Simulation summary

compound & space group & functional & calculated E_g [eV] \\
\hline
Al2 As3 In1 & P3m1 & PBE & 0.86 \\